We ran HSE06-D3(BJ)//r²SCAN+rVV10 with a CCSD(T) cluster correction on the etch step (*O)3Si(CH3) + HCl(g) → (*O)3SiCl + CH4(g) (HCl replacing CH3) on a-SiO$_{2}$ with Si-CH$_{3}$ species at an areal density of 4.1 nm⁻² (initial d(Si-O) = 1.62, 1.64, 1.67 Å and d(Si-C) = 1.85 Å at the reacting Si, 1.85 Å bond broken, cell area 1.45 nm²) (remark: r2SCAN+rVV10 missed its lab check on barriers; may include the release of crowding strain; one patch of a glass that a learned potential made; one site of one small amorphous model) and found that its activation energy from the adsorbed state is 2.23 eV, its saddle-point energy relative to the separated-reactant asymptote is 1.93 eV and its reverse barrier height measured from the adsorbed product state is 3.19 eV.
We ran RPBE//r²SCAN+rVV10 on the etch step (*Si)2(*SiH)SiH + HCl(g) → (*Si)2SiHCl + *SiH2 (HCl breaking the Si-Si dimer bond) on Si(100)-(2×1) passivated with one H per dimer atom (two per dimer) (A = 1.18 nm² per surface cell) (remark: r2SCAN+rVV10 missed its lab check on barriers) and found that its activation energy from the adsorbed state is 1.52 eV, its saddle-point energy relative to the separated reactants is 1.59 eV, its reverse activation barrier, E$_{a}$,rev is 2.02 eV and its overall activation barrier (maximum energy increase from any state to a subsequent one) is 1.59 eV.